We ran Boltzmann equation in r2SCAN on LaZnPO in P4/nmm and found that its relative coherence contribution to the lattice thermal conductivity at 300 K (BTE, r2SCAN) is 2 %, its directionally averaged lattice thermal conductivity κL at 300 K from the r2SCAN phonon BTE is 7.91 W m⁻¹ K⁻¹, its lattice thermal conductivity anisotropy ratio κ_max/κ_min at 300 K (BTE, r2SCAN) is 2.70, its lowest principal lattice thermal conductivity at 300 K from the phonon Boltzmann equation with r2SCAN force constants is 3.71 W m⁻¹ K⁻¹, its r2SCAN BTE mode-averaged phonon linewidth normalized by frequency at 300 K is 2.1 % and its lattice contribution to the thermal conductivity κ_lat (300 K, 20 nm grains, r2SCAN) is 3.5 W m⁻¹ K⁻¹.